{"compound": "amorphous In-Ga-Zn-O (In:Ga:Zn = 1:4:1)", "system": "Ga atom (bonded to 4 O; 3.04 Å from the defect) at interstitial H (charge -1; as a hydroxyl; nearest metals Ga at 2.4 Å, Ga at 2.5 Å, Ga at 2.6 Å, Ga at 3.0 Å and In at 3.1 Å)", "method": "r²SCAN", "remark": "such values missed their lab check; a learned potential made the glass; metals trap two of the electrons, and in HSE06 such forms are almost never as stable as charge +1", "⁷¹Ga quadrupole coupling C_Q (eQV_zz/h) [MHz]": -31.6, "asymmetry parameter of the nuclear quadrupole interaction": 0.41}
{"compound": "NbSi2 (niobium disilicide)", "space_group": "P6_222", "system": "C40 phase, under uniaxial tensile stress along [0001]", "method": "PBEsol", "true tensile stress at 15% strain [GPa]": 35.1}
{"compound": "ferroelectric lithium niobate", "system": "chlorine at an interstitial site (Cl_{i})", "method": "r²SCAN with HSE06 band edges", "remark": "a lower state may be missing; the guest may have taken a host atom's site; an unsure finite-size correction; the host's gap is unsure", "ε(5+/3+) − Ev [eV]": 1.48, "Ec − ε(5+/3+) [eV]": 3.55}
{"compound": "gaseous AlCl2(OCH2CF3)", "system": "name: dichloro(2,2,2-trifluoroethoxo)aluminium", "method": "G0W0@ωB97X-D3(BJ)//ωB97X-D3(BJ)", "remark": "not checked against measurements", "binding energy of the occupied level numbered 20 from the HOMO, degenerate sets counted once [eV]": 25.8, "binding energy of the occupied level numbered 21 from the HOMO, degenerate sets counted once [eV]": 32.0, "binding energy of the occupied level numbered 22 from the HOMO, degenerate sets counted once [eV]": 39.7}
{"compound": "CpH adsorbed on Ni-terminated δ-Ni2Si(100) (axes b < a < c) precovered with 15.3 Si per nm²", "system": "slab cell with a surface area of 1.05 nm²", "method": "rev-vdW-DF2", "minimum adsorbate–surface C–Si distance [Å]": 1.98, "maximum C–C bond distance in the adsorbate [Å]": 1.54}
{"compound": "RhAl (rhodium aluminide)", "space_group": "Pm-3m", "system": "zirconium on the aluminum site (ZrAl), Δμi ≤ 0 and vacancy E_f ≥ 0 as the only bounds on the rich limits, no limits from other compounds", "method": "r²SCAN", "remark": "not checked against measurements", "Zr impurity formation energy in the Rh-rich limit, referenced to bulk Zr [eV]": -1.05, "Zr impurity formation energy in the Al-rich limit, referenced to bulk Zr [eV]": 0.73}
{"compound": "AlN (aluminum nitride)", "system": "beryllium–vacancy defect pair (BeAl–VN), charge +1, spin 1/2, about Cs symmetry, nucleus: N with 4 Al at 1.83 to 1.93 Å, 3.13 Å from the atom with the most spin, mean of 2 alike", "method": "HSE06", "isotropic ¹⁴N hfcc [MHz]": 5.08, "¹⁴N dipolar HFCC A_dip (A∥ = A_iso + 2A_dip) [MHz]": 1.37, "¹⁴N quadrupole coupling constant e²qQ/h [MHz]": 0.40, "nuclear quadrupole coupling asymmetry η": 0.54, "∫(ρ↑ − ρ↓) dV over the atom's Voronoi cell [electrons]": 0.026, "s-orbital spin population in the atom's PAW sphere [electrons]": 0.002}
{"compound": "F⁻-induced Si-O bond rupture with NH4⁺ present in the Si(OSiH3)2(OH)-OH cluster model of SiO2 in aqueous media", "system": "with 3 extra water molecules treated explicitly, 1 mol L⁻¹ preassembled etchant, via an associative pathway", "method": "B3LYP-D4/C-PCM", "remark": "this method missed its lab check", "Gibbs energy change at 25 °C on going from the structure at the foot of the ωB97M-V barrier to the one at its top [kJ/mol]": 74.0}
{"compound": "single Sb atom adsorbed on Ag(100)", "method": "transition-state theory on PBEsol with r²SCAN+rVV10's prefactor", "remark": "the same calculation in r2SCAN+rVV10 missed its lab check on barriers; the prefactor is assumed, and may be tenfold off", "exchange rate per path with a surface atom at 25 °C [s⁻¹]": 0.95, "exchange rate per path with a surface atom at 100 °C [s⁻¹]": 290, "exchange rate per path with a surface atom at 250 °C [s⁻¹]": 200000, "exchange rate per path with a surface atom at 400 °C [s⁻¹]": 7.5e+06}
{"compound": "MgZn3Se4", "space_group": "P-43m", "system": "Sb on Mg's site, an ordered alloy", "method": "HSE06", "nearest-neighbor Sb-Se distance (charge state 0) [Å]": 2.73, "distance of the Sb atom from the lattice site, charge 0 [Å]": 0.76, "nearest-neighbor Sb-Zn distance (charge state -1) [Å]": 2.61, "distance of the Sb atom from the lattice site, charge -1 [Å]": 0.75}
{"compound": "isolated Ni adatom on Ni(111) biaxially compressed by 3%", "method": "r²SCAN+rVV10", "remark": "not checked against measurements", "adatom migration barrier for hopping in the most favourable direction [eV]": 0.098}
{"compound": "Mo2C", "space_group": "Pbcn", "system": "S trapped at a vacancy of C, S next to 6 Mo", "method": "PBEsol on rescaled r²SCAN geometries", "remark": "not checked against measurements; the lowest interstitial has a host atom off its site, which may take a high barrier to reach; in the undisturbed crystal it would dissolve less, bind to vacancies more strongly and perhaps move faster", "binding energy of interstitial sulfur to the vacancy excluding ZPE (positive for attraction) [eV]": 2.04, "vacancy trap binding energy for the sulfur interstitial (attraction positive, r2SCAN ZPVE included) [eV]": 2.03}